Compound & Space group & Theory & Result \\
\hline
Sr3CaPd & C2/m & DFT (r2SCAN) & palladium 4d occupation number per atom 9.8; centre of gravity of the occupied Pd 4d states with respect to the Fermi energy -3.02 eV \\
K3Tl2US6 & P-1 & r2SCAN+rVV10 & uranium 5f occupation number per atom 2.7; DOS-weighted average of E − E$_{VBM}$ over occupied U 5f states -1.38 eV; sulfur 3p occupation number per atom 4.6; DOS-weighted average of E − E$_{VBM}$ over occupied S 3p states -2.06 eV \\
Li4CuAl3O8 & R-3m & DFT (r2SCAN) & copper 3d occupation number per atom 8.9; DOS-weighted average of E − E$_{VBM}$ over occupied Cu 3d states -3.78 eV; aluminum 3p occupation number per atom 0.7; DOS-weighted average of E − E$_{VBM}$ over occupied Al 3p states -4.31 eV; oxygen 2p occupation number per atom 5.2; DOS-weighted average of E − E$_{VBM}$ over occupied O 2p states -3.06 eV \\
GdSeF & P4/nmm & DFT (r2SCAN) & fluorine 2p occupation number per atom 5.6; DOS-weighted average of E − E$_{VBM}$ over occupied F 2p states -6.22 eV \\